surface reaction H2O_ad → OH_ad + H_ad on Si-terminated MoSi2(112) (tetragonal phase) in the presence of 14.5 coadsorbed O per nm², supercell area of 1.24 nm²
functional: RPBE//rev-vdW-DF2
remark: not checked against measurements; the surface itself rearranges; the layer rearranges into a lower form than its reference; the layer has a lower arrangement that the search missed; may include a further rebuilding of the surface
ΔrE for separately adsorbed species: -0.36 eV

amorphous InGaZnO4 (cooled at 3 K/ps), O atom (bonded to 1 In and 3 Zn at 1.96 to 2.20 Å), defect-free, quenched sample 7
functional: LAK on r2SCAN geometries
remark: such values missed their lab check; a learned potential made the glass
C_Q (e²qQ/h) of ¹⁷O: -1.84 MHz

amorphous Ga-Zn-O with Ga:Zn = 1:5, O atom (bonded to 1 Ga and 2 Zn at 1.82 to 1.97 Å) (the lower in coupling of 2 such), quenched sample no. 1, free of defects
functional: HSE06 on r2SCAN geometries
remark: such values missed their lab check; a learned potential made the glass
C_Q (e²qQ/h) of ¹⁷O: 5.38 MHz

W(110) + 0.9 F nm⁻² (terrace), etch step *WF4 + *F → WF5(g) (the W is an adatom, and takes F from the terrace), 1.13 nm² supercell
functional: RPBE//r2SCAN+rVV10
remark: not checked against measurements; a higher saddle may lie on the way
activation energy Ea: 0.85 eV
energy barrier of the back reaction from an intermediate: 0.23 eV